Calculated properties

With HSE06 hybrid DFT, we obtain for MgYSn2 (No. 123) a calculated band gap of 0.00 eV. With r2SCAN meta-GGA, we obtain for antiperovskite Gd3AlC (-1.2% biaxial strain in the (001) plane) a magnetic moment per atom of 4.25 μB per atom. Calculations on Cr2Ir5Au (No. 139) with MACE-MPA-0 (machine-learned potential) yield a S-wave velocity of the polycrystalline material of 3.041 km/s and a Θ_D (elastic) of 413.2 K. Experimentally, unstrained ZnS (4H, P63mc) has a band gap of 3.85 eV. Calculations on 4H-zinc sulphide (-2.4% uniaxial strain along [11-20]) with HSE06 hybrid DFT yield a calculated lowest direct bandgap of 3.361 eV. Calculations on Pb3Si5 (No. 25) with r²SCAN+rVV10 (remark: doubtful: it includes the strain energy of another functional's geometry) yield an enthalpy of formation of 0.33 eV atom⁻¹. With CAM-B3LYP+SOC, we obtain for BaCa3S4 (No. 123) a calculated lowest direct bandgap of 6.020 eV, a polycrystalline shear modulus in the Voigt-Reuss-Hill approximation of 35.34 GPa, an E_VRH of 86.93 GPa, a single-crystal elastic constant C11 of 97.72 GPa, a single-crystal elastic constant C12 of 39.50 GPa and a single-crystal elastic constant C13 of 23.10 GPa. Calculations on BaSrAgBi (F-43m) (at 2 GPa) with DFT (PBEsol) yield a frequency of the lowest Γ-point optical mode (negative values denote imaginary frequencies) of 58.74 1/cm. Calculations on CsNa2RhCl6 (No. 148) (at 6 GPa) with WC yield a calculated lowest direct bandgap of 2.016 eV.